| Formula | Space group | Case | Theory | Remark | Result |
|---|---|---|---|---|---|
| GaAl2AsSb2 | I-4m2 | (100) surface, 4.2 Å film | r2SCAN+D3(BJ)-ATM | - | electron affinity 3.6 eV |
| chalcopyrite AgAlTe₂ | - | Zr(Al) center, sublattice concentration 1/10 | HSE06 hybrid DFT | - | lattice constant a 6.384 Å; lattice constant c 12.26 Å; mean distance from the doped site to its 4 nearest neighbours 2.805 Å; change in volume per atom 1.292 % |
| Mn₄GaGe | Cmcm | - | r2SCAN meta-GGA | - | density 6.454 g/cm³; mean distance to the nearest neighbour 2.580 Å; lattice constant a 5.307 Å; lattice constant b 13.21 Å; lattice constant c 5.314 Å; mean distance from Ge to its 9 nearest neighbours 2.636 Å |
| Sr₇Au₃ | P6₃mc | V(Sr)× center (site 3 of 3), cell size N_atoms = 40 | mBEEF | - | density of states within about 0.4 eV of the Fermi level 0.758 states/eV per atom |
| CaCu₂AsSb | P3m1 | - | r2SCAN meta-GGA | - | lattice constant a 4.027 Å; lattice constant c 7.541 Å; density 5.705 g/cm³; mean distance to the nearest neighbour 2.528 Å; mean distance from Sb to its 4 nearest neighbours 2.600 Å |
| Ta₂N | P-31m | Se(N) center (site 2 of 2), sublattice concentration 1/9 | TM | doubtful: it includes the strain energy of another functional's geometry | substitution energy 5.4 eV |
| Al₃BP₃As(100) slab | Pmm2 | 9.2 Å thin film | MS2 | - | ionization energy 5.4 eV |
| Co₂Pt₃Cu | P4/mmm | - | AM05 | - | density of states within about 0.2 eV of the Fermi level 0.932 states/eV per atom; spin polarisation near the Fermi level -56.45 %; largest spin moment on one atom 1.896 μB |
| Sc6Si2Te3Se | P-1 | neutral Te-on-Sc antisite (next to 1 Se, 2 Si and 3 Te), 36-atom cell, from the pure elements | r2SCAN+SOC | doubtful: it includes the strain energy of another functional's geometry | formation energy 3.0 eV |
| Rb₂SnSb₂ | Ibam | - | MVS | - | theoretical widest gap near the Fermi level 1.259 eV; theoretical gap between filled and empty levels 1.259 eV |
| Mg₄Co₃IrSn₄ | I-42m | - | DFT (PBEsol) | - | magnetic moment 0.0 μB per atom |
| ZrNbPd12Sb2 | I4/mmm | - | HSE06 hybrid DFT | - | formation energy -0.6 eV per atom |
| NbCoGe | F-43m | neutral Ge vacancy, 48-atom cell | r2SCAN+rVV10 | - | theoretical widest gap near the Fermi level 0.381 eV; theoretical gap between filled and empty levels 0.000 eV |
| Y₂Al₃Si₂(100) slab | C2/m | 19.8 Å thin film | DFT (PBEsol) | - | work function 3.7 eV |
| CaRuBi₂O₈ | P2/m | N(O) center (site 1 of 3), sublattice concentration 1/16 | rVV10 | doubtful: it includes the strain energy of another functional's geometry | substitution energy 4.5 eV |
| α-SnO | P4/nmm | Br substituting for O, 1 in 16 | rVV10 | - | substitution energy 3.6 eV |